## Nd2H2I3Br in P3m1
HSE results
remark: 4f levels left out
calculated band gap: 3.83 eV

## Ca2SeI2 in R-3m, rhombohedral
r2SCAN+rVV10 results
calculated band gap: 3.17 eV

## Co2In2Ga in Immm
r²SCAN results
calculated band gap: 0.00 eV

## PtPd2Ca3 in P4/mmm, tetragonal
r²SCAN results
calculated band gap: 0.00 eV

## Tl3CrSb3S8 in R-3m
HSE results
calculated band gap: 0.00 eV

## Dion–Jacobson Nb3Pb2RbO10
HSE results
calculated band gap: 2.47 eV
experiment: band gap = 2.6 eV

## RhCuSe2 in P2_1/m, monoclinic
HSE results
calculated band gap: 0.81 eV

## ScBaLiTe3 in Cmcm, orthorhombic
HSE results
calculated band gap: 1.27 eV